As2 Ba1 In2 (space group P2/m, no. 10), free carriers (electrons) by r²SCAN + SOC (remark: The undoped crystal's own electrons and holes change the coefficient by 10 μV/K or more up to 10¹⁸ per cm³ at 900 K, and the second set's often at heavier doping and lower temperature too. Those values hang on the gap, and on giving electrons and holes the same relaxation time. r2SCAN usually makes a gap too narrow. HSE06 gives these bands a gap of 0.67 eV) → maximum power factor divided by relaxation time at 300 K 3.7 ×10¹⁰ W/(m K² s), maximum power factor divided by relaxation time at 600 K 15 ×10¹⁰ W/(m K² s), maximum power factor divided by relaxation time at 900 K 31 ×10¹⁰ W/(m K² s)
Ca3 Se1 Te2 (space group Immm, no. 71), free carriers (electrons) by r²SCAN + SOC → maximum power factor divided by relaxation time at 300 K 11 ×10¹⁰ W/(m K² s), maximum power factor divided by relaxation time at 600 K 28 ×10¹⁰ W/(m K² s), maximum power factor divided by relaxation time at 900 K 48 ×10¹⁰ W/(m K² s)